Calculated properties

According to r²SCAN+rVV10, double perovskite Ca2MgTeO6 has a volume of 12 Å³ per atom. At the r²SCAN level, orthorhombic NiPt2Zn (No. 65) shows a bulk modulus of 213 GPa. According to HSE06, as a correction to r²SCAN+rVV10, the gamma-lithium thiophosphate (010) surface has an ionisation energy by HSE06 of 6.73 eV and an electron affinity by HSE06 of 2.82 eV. At the r²SCAN level, orthorhombic TiVP (No. 62) shows a shear modulus of 126 GPa and a Young's modulus of 311 GPa. According to r²SCAN, the half-Heusler TiRhSn (210) surface has a work function of 4.4 eV. According to PET-MAD, on structures that it relaxed and DFT didn't, the (010) surface of CaIrO3 (Pnma) (remark: on the O side of (010), O next to Ir, H to Ir and O) has a barrier to splitting adsorbed H2O by a learned potential, which relaxed the structures of 0.29 eV and a transition-state energy for splitting H2O by a learned potential, which relaxed the structures of -1.03 eV. At the r²SCAN level, tetragonal Mn3Pd12Ga (No. 123) (remark: the magnetic order is undecided) shows a net magnetic moment of 0.9 μB per atom. At the r²SCAN level, the (101) surface of Al2CS (I-42d) (remark: may be polar) shows a surface energy of 1.8 J/m². At the GGA-PBEsol level, D023 HfAl3 (I4/mmm) shows a bulk modulus of 111 GPa. According to band alignment (HSE06, as a correction to r²SCAN+rVV10), a (20-1)-oriented surface of monoclinic La2O2(SO4) (lanthanum oxysulfate) (No. 15) has a limiting barrier from rutile TiO2 by HSE06 of -1.12 eV, a barrier for holes from rutile TiO2 by HSE06 of -1.12 eV and a barrier for electrons from rutile TiO2 by HSE06 at the most stable face of 4.51 eV. According to r²SCAN, cubic Na2Sn2Se3 (No. 199) has a net magnetic moment of 0.0 μB per atom. According to r²SCAN, monoclinic double perovskite Sr2MnTeO6 has a shear modulus of 62 GPa and a Young's modulus of 162 GPa. According to r²SCAN+D4, Ag4Ta7(AsF6)F42 (P1) has a formation energy of -3.0 eV per atom. According to r²SCAN+rVV10, orthorhombic Eu2Te5 (No. 63) has a density of 7.18 g/cm³, an energy above competing phases of 21 meV/atom, a cohesive energy of 3.60 eV/atom and a states at Fermi level of 1.03 per eV per atom. According to r²SCAN, G-phase Hf6Co16Ge7 has an elongation of the equilibrium shape of 1, a flatness of the equilibrium shape of 1, a mean surface energy of the equilibrium shape of 2.139 J/m², a formation energy of a 5 nm particle of -0.168 eV per atom and a sphericity of the equilibrium shape of 0.96. At the r²SCAN+U+rVV10 level, the orthorhombic CoPt3O6 (021) surface (No. 65) shows an ionization potential of 6.0 eV. At the r²SCAN level, alpha-tantalum hemicarbide shows an elongation of the equilibrium shape of 1.01, a flatness of the equilibrium shape of 1, a share of the equilibrium shape on its main form of face of 75 %, a mean surface energy of the equilibrium shape of 2.85 J/m², a formation energy of a 5 nm particle of -0.363 eV per atom and a sphericity of the equilibrium shape of 0.88. According to HSE, beta-strontium orthosilicate (No. 14) has a volume of 14 Å³ per atom. According to r²SCAN, trigonal Hf20RhAg3Sn12 (No. 162) has a density of 11.96 g/cm³, an energy above competing phases of 33 meV/atom, a cohesive energy of 5.43 eV/atom and a states at Fermi level of 0.63 per eV per atom. At the r²SCAN level, the (11-1) surface of LuBiO4 (P2/c) shows an ionization potential of 6.2 eV. According to r²SCAN, the (110) surface of half-Heusler LiMgSb (F-43m) has a surface energy of 0.6 J/m². According to HSE, cubic zirconium(IV) nitride has a calculated least direct gap of 1.56 eV, a calculated band gap with spin-orbit coupling of 1.52 eV, a density of 7.16 g/cm³ and an energy above competing phases of 58 meV/atom. Experiment gives it a band gap of 1.6 eV (cubic (c-Zr3N4)) and a density of 7.15 g/cm³ (cubic (c-Zr3N4)). At the RPA on RPBE's orbitals, for r²SCAN's lowest face level, hexagonal LaPd2Ga3 (No. 191) shows a surface energy by the RPA of 1.36 J/m². According to HSE, rhombohedral Al3O3N (No. 166) has a net magnetic moment of 0.0 μB per atom.